Calculated properties

rSCAN run on C14H16N2Se6 [P-1], at 4 GPa finished: electron effective mass m* = 1.43 m_e
PBEsol run on KPbF3 [Pm-3m] finished: electron effective mass m* = 0.77 m_e
PBEsol run on La4Ti3O12 [R-3] finished: electron effective mass m* = 1.60 m_e
r²SCAN run on YBiO4 [I4_1/amd] finished: electron effective mass m* = 0.29 m_e
r²SCAN run on TiSnPt2S8 [C2/m], +0.8% [001] uniaxial strain finished: electron effective mass m* = 0.41 m_e
revTPSS run on Pb2ZrTiO6 [P4/mmm] (remark: doubtful) finished: electron effective mass m* = 0.76 m_e
LDA run on CH3F2NOS [P-1] finished: electron effective mass m* = 1.87 m_e
LDA run on Rb2SBr4 [I4/mmm] finished: electron effective mass m* = 0.70 m_e
r²SCAN run on MgAgAlSe3 [Cm] finished: electron effective mass m* = 0.19 m_e
HSE06 run on Cs2PbTe2 [Ibam], (001) in-plane biaxial strain of -2.4% finished: electron effective mass m* = 1.09 m_e
SG4 run on NaTaF6 [P4_2/mcm] (remark: doubtful) finished: electron effective mass m* = 7.22 m_e
PBEsol run on Sr2Sc2O5 [P4/mmm], -1% [100] uniaxial strain finished: electron effective mass m* = 0.74 m_e
r²SCAN run on SnZnSSe [P6_3mc] finished: electron effective mass m* = 0.86 m_e
LDA run on montroydite (HgO), (010) in-plane biaxial strain of -2.4% (remark: doubtful: it relaxed to a cell whose proportions differ from the given one's by over 8%) finished: electron effective mass m* = 0.53 m_e
PBEsol run on Rb3NaAu2P2 [Pm] finished: electron effective mass m* = 0.34 m_e
PBEsol+D3(BJ) run on CdSnO3 [R32] (remark: doubtful: the gap is so narrow that the bands may be inverted) finished: electron effective mass m* = 0.13 m_e
rev-vdW-DF2 run on Hf2S3Se [C2/m] finished: electron effective mass m* = 0.42 m_e
LDA run on SrHfGe2O6 [F-43m] (remark: doubtful) finished: electron effective mass m* = 0.36 m_e
BEEF-vdW run on Cd3Pb2Se3TeS [Cm] finished: electron effective mass m* = 0.40 m_e
AM05 run on ScNaSnS4 [Imma] finished: electron effective mass m* = 0.22 m_e
WC run on SrLi2SiTe4 [I222] finished: electron effective mass m* = 0.30 m_e
HSE06 run on GeAs4S7 [P-3m1], on the lattice of GeSb4S7 finished: electron effective mass m* = 0.20 m_e
r²SCAN run on Ba2YBiO2Te3 [Cm], on the lattice of Ba2ScBiO2Te3 finished: electron effective mass m* = 0.73 m_e
r²SCAN run on HfGeO4 [Cmmm] finished: electron effective mass m* = 0.37 m_e